First-principles data

r2SCAN on r2SCAN+rVV10 geometries gives the reaction Si-O + H2 → Si-H + H-O of one molecule with one Si-O bond in amorphous MgSiO3 (at one 1.65 Å bond picked for a low transition state, with the attacked Si bonded to 4 O, and the leaving O to 1 Si and 2 Mg at angles of 93° and 113° to the bond) (remark: the same calculation in r2SCAN+rVV10 missed its lab check on reaction energies; a learned potential made the glass; other bonds change too; the search is unsure in glasses with a metal) a reaction energy relative to the gas-phase molecule and the pristine glass (negative = exothermic) of 1.20 eV. r2SCAN+rVV10//rev-vdW-DF2 gives the reaction SiCl* + H* → HCl* + Si* on Ni/Si-terminated NiSi(010) (axes b < a < c) (remark: not checked against measurements) a ΔE$_{rxn}$ (species adsorbed separately) of 1.74 eV. optB88-vdW//rev-vdW-DF2 predicts that CH$_{3}$CH(CH$_{3}$)CH$_{3}$* → CH$_{3}$CH(CH$_{2}$)CH$_{3}$* + H* on the Al-terminated D0₂₃ ZrAl$_{3}$(110) surface (remark: not checked against measurements) has a ΔE$_{rxn}$ (species adsorbed separately) of 0.19 eV. rev-vdW-DF2//r2SCAN+rVV10 gives the reaction AsH2* + H* → AsH* + H2(g) (elimination from an adsorbed fragment; the group's H leaves with the other site's H) at two bonded surface atoms (Ge-AsH2 and Ge-H) on otherwise H-covered Si(110) (1.25 nm² cell) (remark: not checked against measurements; the path's product lies well above the lowest) an E(separated products) − E(initial state) of 1.70 eV, a reaction energy with the products still adsorbed of 1.63 eV and a gaseous product desorption energy of 0.07 eV. r2SCAN+rVV10//rev-vdW-DF2 predicts that scission of surface-bound RuH$_{2}$(PF$_{3}$) into surface-bound RuH$_{2}$ and PF$_{3}$ on the Al/Ru termination of RuAl(110) (remark: this method puts whole depositions too far uphill; a ligand is bound by another atom than usual; the energy of spin polarization is rev-vdW-DF2's; the slab's lower magnetic state isn't used) has a ΔE$_{rxn}$ (species adsorbed separately) of 0.06 eV. RPBE//r2SCAN+rVV10 predicts that the etch step *Al + *OH + HF(g) + H2O(g) → *Al-F + H2O(g) + H2O(g) (HF turning OH into H2O, with H2O as the proton's relay) on (0001)-oriented α-Al$_{2}$O$_{3}$ with a hydroxylated surface containing 15.3 bridged OH groups/nm² (A = 1.37 nm² per surface cell) (remark: not checked against measurements; a surface atom is also pulled from its site) has a ΔE$_{rxn}$ (separated reactants → separated products) of 1.03 eV and an energy of the adsorbed products relative to the separated reactants, before desorption of 0.43 eV. rev-vdW-DF2 predicts that the reaction SiCl* → Cl* + Si* on Ru/Si-terminated CsCl-type RuSi(110) precovered with 14.4 Si per nm² (lateral cell area: 0.97 nm²) (remark: not checked against measurements; the surface itself rearranges; an adsorbed state may be short-lived) has a ΔE$_{rxn}$ (species adsorbed separately) of 0.03 eV. r2SCAN+rVV10//rev-vdW-DF2 gives HCOOH* → CHOH* + O* on acac-precovered Ru(10$\bar{1}$5) (1.8 acac/nm²) (1.69 nm² cell, acac: acetylacetonate) (remark: not checked against measurements) a ΔE$_{rxn}$ (species adsorbed separately) of -0.71 eV. RPBE//rev-vdW-DF2 predicts that the reaction Al(iPr-amd)Cl* → Al(iPr-amd)* + Cl* on Al/Cu-terminated θ-CuAl2(101) (iPr-amd: N,N'-diisopropylacetamidinate) (remark: this method puts whole depositions too far uphill) has a ΔE$_{rxn}$ (species adsorbed separately) of -0.20 eV. rev-vdW-DF2 predicts that the reaction NiCp(NO)* → Ni(Cp)* + NO* on Al-terminated NiAl(100) (remark: this method puts whole depositions too far uphill; an adsorbate's ring lies on the surface, and has nearly left its metal) has a ΔE$_{rxn}$ (species adsorbed separately) of -1.61 eV. RPBE//rev-vdW-DF2 predicts that the reaction HfH(cyclo[CCHCHCHCH])Cp(NH)* → Hf(cyclo[CCHCHCHCH])Cp(NH)* + H* on Hf/N-terminated HfN(100) (remark: this method puts whole depositions too far uphill) has a ΔE$_{rxn}$ (species adsorbed separately) of 0.55 eV. r2SCAN+rVV10//rev-vdW-DF2 gives the reaction HCOOH* → HCO* + OH* on Mo(321) precovered with 6.3 Br per nm² (1.11 nm² cell) (remark: not checked against measurements) a ΔE$_{rxn}$ (species adsorbed separately) of -1.63 eV.